Calculated properties

formula; space group; method; mean phonon frequency (Ti) [cm-1]; mean phonon frequency (Sn) [cm-1]; mean phonon frequency (O) [cm-1]
orthorhombic TiSn7O16; Immm; r²SCAN; 287; 213; 466